Calculated properties

PdPt2Zn3 (P4/mmm, No. 123)
functional: r2SCAN
EFG Vzz (Pt): 16.9 ×10²¹ V/m²
EFG asymmetry parameter η at the Pt site: 0.00

FeRuIr (Imm2, No. 44)
functional: r2SCAN
EFG asymmetry parameter η at the Fe site: 0.60
EFG asymmetry parameter η at the Ru site: 0.30

AuAlS2 (C2, No. 5)
functional: r2SCAN
EFG Vzz (Au): -47.1 ×10²¹ V/m²
EFG asymmetry parameter η at the Au site: 0.41
absolute value of the nuclear quadrupole coupling constant of gold: 623 MHz
position of the highest-frequency peak in the gold NQR spectrum: 320 MHz

CrRhBr6 (C2, No. 5)
functional: r2SCAN+U+rVV10
rms displacement u_rms of Br along [100] at T = 298 K: 0.115 angstrom
RMS atomic displacement (Br, b axis, 298 K): 0.115 angstrom
Br c-axis RMS displacement at 298 K: 0.125 angstrom

K2Hg2TeO6 (C2/m, No. 12)
functional: r2SCAN
absolute value of the nuclear quadrupole coupling constant of mercury: 285 MHz
position of the highest-frequency peak in the mercury NQR spectrum: 146 MHz

cubic RbCaF3(100)/sillenite Bi12GeO20(100) stack
functional: r2SCAN+rVV10 with HSE06 band edges
valence-band offset (RbCaF3 minus Bi12GeO20): -2.43 eV
conduction-band offset (RbCaF3 minus Bi12GeO20): 3.07 eV

Ba2TiIrO6 (Fm-3m, No. 225)
functional: r2SCAN
N(EF) with SOC: 0.28 per eV per atom

Y3Au2Ga3 (Cmcm, No. 63), 197Au Mössbauer spectrum
functional: r2SCAN
ΔEQ(Au): 2.28 mm/s
EFG Vzz (Au): 21.4 ×10²¹ V/m²
EFG asymmetry parameter η at the Au site: 0.09

Fe2NiIr (Cmmm, No. 65), 193Ir Mössbauer spectrum
functional: r2SCAN
ΔEQ(Ir): -1.80 mm/s
EFG Vzz (Ir): -10.9 ×10²¹ V/m²
EFG asymmetry parameter η at the Ir site: 0.66

Ta6Nb3Pt (P21/m, No. 11)
functional: r2SCAN
EFG Vzz (Pt): 8.76 ×10²¹ V/m²
EFG asymmetry parameter η at the Pt site: 0.05

Y2Ir2Si2C (C2/m, No. 12)
functional: r2SCAN
EFG Vzz (Ir): -9.39 ×10²¹ V/m²
EFG asymmetry parameter η at the Ir site: 0.76
absolute value of the nuclear quadrupole coupling constant of iridium: 185 MHz
position of the highest-frequency peak in the iridium NQR spectrum: 101 MHz

In2MoO6 (P42/mnm, No. 136)
functional: r2SCAN with spin–orbit coupling
remark: The undoped crystal's own electrons and holes change the coefficient by 10 μV/K or more up to 10¹⁸ per cm³ at 900 K, and the second set's often at heavier doping and lower temperature too. Those values hang on the gap, and on giving electrons and holes the same relaxation time. r2SCAN usually makes a gap too narrow. HSE06 gives these bands a gap of 2.32 eV
intrinsic S at T = 600 K (DOS scattering model): -1046 μV K⁻¹

CaRu(BO3)2 (R-3, No. 148)
functional: r2SCAN shifted to the HSE06 gap
direct absorption onset at α = 10 μm⁻¹: 3.59 eV

ZnSiSb2 (I-42d), Tm on Zn's site
functional: HSE06
remark: 4f levels left out
(+1/0) charge transition level below the CBM: 0.37 eV

LiSm2OsO6 (P21/c, No. 14)
functional: r2SCAN
absolute value of the nuclear quadrupole coupling constant of osmium: 76.6 MHz
position of the highest-frequency peak in the osmium NQR spectrum: 41.4 MHz

CdSb-type ZnAs(010)/tetragonal Ga2AsP(100) [zincblende (110)] stack
functional: r2SCAN+rVV10 with HSE06 band edges
valence-band offset (ZnAs minus Ga2AsP): 0.22 eV
conduction-band offset (ZnAs minus Ga2AsP): -0.63 eV

amorphous Co79B21
functional: r2SCAN
remark: a learned potential made the glass
elastic modulus (E): 168.316 GPa

TaPt3 (P21/m)
functional: PBE0
formation energy: -0.89 eV per atom

Ag2Ta4O11 (R-3c, No. 167), Ag interstitial (Ag_i), host decomposition products as atomic reservoirs
functional: r2SCAN with HSE06 band edges
E_f(q = +1, EF = E_VBM): -0.65 eV

LaCuHf2N4 (Cmcm, No. 63), Nb replacing Hf (Nb_Hf), host decomposition products as atomic reservoirs
functional: r2SCAN with HSE06 band edges
E_f(q = +1, EF = E_VBM): 0.35 eV
E_f(q = 0, EF = E_VBM): 1.27 eV
E_f(q = -1, EF = E_VBM): 2.24 eV

1L TiS3 on a NiSi2(111) electrode
functional: r2SCAN+rVV10
remark: the sheet didn't stay whole
vacuum level shift on adding the 2D layer: 0.354 eV

CsV4S8 (C2, No. 5)
functional: r2SCAN
electron effective mass m*: 1.50 mₑ

tetragonal Bi2O2Se(101)/TiO2(110) [P42/mnm] stack
functional: r2SCAN+rVV10 with HSE06 band edges
remark: this method missed its lab check
conduction-band offset (Bi2O2Se minus TiO2): 0.03 eV

CsMn(CN)3 (Fm-3m, No. 225), 300 K
functional: r2SCAN
90% quantile of the κL-weighted phonon frequency distribution for a 100 nm grain size: 337 cm^-1